With harmonic transition-state theory on r²SCAN+rVV10//rev-vdW-DF2, we obtain for the reaction Mo(CH2CHCH2)Cp(CO)2* → Mo(CH2CHCH2)Cp(CO)* + CO* on Mo(110) precovered with 11.4 O per nm² (surface cell area 1.75 nm²) (remark: the same calculation in rev-vdW-DF2 missed its lab check on clean surfaces' barriers; the layer rearranges into a higher form than its reference, and a lower one may exist; the layer has a lower arrangement that the search missed; only an estimate, as no saddle converged; may be too fast, as any rise to the separated fragments isn't counted) a log10 of the forward rate constant in s⁻¹ (200 °C) of -0.3, a log10 of the forward rate constant in s⁻¹ (300 °C) of 1.8 and a log10 of the forward rate constant in s⁻¹ (400 °C) of 3.3. Calculations on a C atom (in C4F4; bonded to 2 C, and to Hf of the surface) of reacted hexafluorobutadiene (split into C4F4 (on Hf and O) and 2 × F (on Hf)) on HfO2(001) (monoclinic, clean surface) (surface coverage 0.95 nm⁻²) with r²SCAN ΔSCF on r²SCAN+rVV10 geometries (remark: not checked against measurements; the surface is metastable, as it has a lower form; other products may be lower) yield an initial-state part of the C 1s shift (relative to C bonded to 2 C and F in gaseous C4F6) of -1.93 eV. Calculations on the reaction NH2* → NH2(g) (desorption of a radical) at a surface C atom on otherwise hydrogen-terminated diamond(110) (neighbouring C atom carrying H, lateral cell area 1.07 nm²) with r²SCAN+rVV10 yield a length of the C-N bond before it breaks of 1.50 Å. Calculations on P_Zn in zinc-blende ZnSe (F-43m) (in the q = +1 charge state) with HSE06 (partly with r²SCAN force constants) + T-matrix (remark: not checked against measurements; the defect's scattering is probably a little low; a charged defect's resonance can depend on the cell's size; from a small supercell, whose images affect the defect strongly; rough, as an atom is too loosely held to be harmonic) yield a lowest resonant phonon-scattering frequency (sharp or broad, from the scattering phase shifts) of 0.68 THz. Calculations on an H atom (neighbours In at 1.84 Å (which has 5 O), In at 1.98 Å (5 O); nearest O at 2.40 and 2.63 Å) at interstitial H (charge -1; as H on metal; nearest metals In at 1.8 Å, In at 2.0 Å, Ga at 2.7 Å, In at 3.5 Å and In at 3.6 Å) in amorphous In-Ga-O with In:Ga = 2:1 with HSE06 on r²SCAN geometries (remark: such values missed their lab check, which had only other elements; a learned potential made the glass; usually not the lowest form at this charge; includes a lasting rearrangement of the glass) yield a quadrupole coupling C_Q of ²H of 0.042 MHz and a field-gradient asymmetry η of 0.57. With DFT-r2SCAN, we obtain for Y_Ge in alpha-quartz germanium oxide (P3121) (total magnetization (μB): 1 for q = +2, 2 for q = +1) (remark: it has rearranged away from the named sites; the same atoms are lower as another defect; the spin is unsure; may be a broken-symmetry spin state; one charge would lose its carrier to a band; this method missed its lab check) a transition level above valence band (+2/+1) of -0.27 eV and a transition level below conduction band (+2/+1) of 4.48 eV. Calculations on the band of the antisymmetric N-C stretch of CH2 bonded to C and N (mixed with the rock of CH3 bonded to C; one mode per cell) at the reacting site before the step O-H* + O-SiH2(NEt2)* → (O)2SiH2* + HNEt2 (earlier: SiH2(NEt2)2 binds at O-H and loses NEt2 as HNEt2) on amorphous InGaZnO4 surface with 6.9 OH groups per nm² (cell area 1.2 nm²) with r²SCAN+rVV10 (remark: such values missed their lab check in r2SCAN+rVV10; one small patch, and a learned potential made the glass) yield a harmonic wavenumber of 1179 cm-1. Calculations on the reaction PH3(g) → PH2* + H* (dissociative adsorption; PH2 goes to the In atom and H to the As atom) at two bonded surface atoms (bare In and bare As) on clean (110) face of GaAs (1.35 nm² surface cell) with r²SCAN+rVV10 yield a zero-point correction to the transition-state energy (relative to the separated reactants) of -0.05 eV and a zero-point correction to the reaction energy (from the separated reactants to the product) of 0.02 eV. With RPBE//r²SCAN+rVV10, we obtain for the removal of one surface atom as SiI(g) on I-substituted H/4H-SiC(0001) (one H atop each outermost Si, 6.1 H per nm² replaced) (0.98 nm² surface cell) (remark: not checked against measurements; an upper bound; on the hexagonally stacked one of this polytype's two terraces) a removal energy (at the easiest site found, with any ligands taken from the surface) of 6.51 eV. Calculations on the reaction TaBr5* → TaBr4* + Br* on Al-terminated Al3Ta(110) precovered with 5.0 C2H5 per nm² (surface cell area 1.4 nm²) with RPBE//rev-vdW-DF2 (remark: the layer rearranges into a higher form than its reference, and a lower one may exist) yield an energy of the transition state relative to the gas-phase reactant of 1.60 eV. Calculations on an O atom (bonded to 1 In and 2 Ga at 1.83 to 2.17 Å) in non-crystalline In–Ga–Zn oxide with [In]:[Ga]:[Zn] = 1:2:1 (defect-free, melt-quenched sample 7) with HSE06 on r²SCAN geometries (remark: such values missed their lab check; a learned potential made the glass) yield a quadrupole coupling C_Q of ¹⁷O of 5.87 MHz. Calculations on (Zn + Ta)-doped rutile TiO2 (12-f.u. cell, Ti sites substituted with 4 Zn and 8 Ta) (minimum-energy arrangement found, unstressed, SG P42/mnm, parent rutile axes a ≤ b, single domain, T = 0 K, fixed strain) with DFT (LDA) (remark: the same calculation in r2SCAN+rVV10 missed its lab check; undoped rutile TiO2 comes out much too soft) yield a mean static permittivity of 35.7, a static permittivity along a of 36.0, a static permittivity along b of 36.0 and a static permittivity along c of 35.1.